DFT results

A surface Ge atom (bonded to 3 Ge, and to F of the adsorbate; 0.4 Å below the adsorbate-free surface's top heavy atom) beside reacted XeF2 (split into Xe (with no bond to the surface) and 2 × F (on Ge)) on adsorbate-free Ge(100) with buckled Ge-Ge dimers in a p(2×2) arrangement (coverage 0.78 per nm²) was studied in PBEsol ΔSCF on r2SCAN+rVV10 geometries (remark: its lab check passed, but had no case like this; a 3p hole stands in for the 3d one; other products may be lower), where its Ge 3d5/2 binding energy (referenced to the vacuum level of the adsorbate-free surface, calibrated to one measured line) equals 34.07 eV and its Ge 3d5/2 BE shift from the substrate signal equals 0.25 eV.

A surface Ge atom (bonded to H and 2 Ge, and to In of the adsorbate; 1.3 Å below the adsorbate-free surface's top heavy atom) beside reacted InMe3 (split into C2H6In (on Ge and O) and CH3 (on Si)) on Si0.5Ge0.5(100) surface with OH bound to the Si atom and H to the Ge atom of each dimer, on alternating sides of the row (coverage 0.82 per nm²) was studied in r2SCAN ΔSCF on r2SCAN+rVV10 geometries (remark: its lab check passed, but had no case like this; one random arrangement of the alloy; a 3p hole stands in for the 3d one; other products may be lower), where its Ge 3d5/2 binding energy (referenced to the vacuum level of the adsorbate-free surface, calibrated to one measured line) equals 33.33 eV, its Ge 3d5/2 BE shift from the substrate signal equals 0.01 eV, its Ge 3d5/2 XPS shift due to initial-state effects, measured from the substrate's own peak equals -0.10 eV and its ΔBE_final(Ge 3d5/2) vs. substrate peak equals 0.11 eV.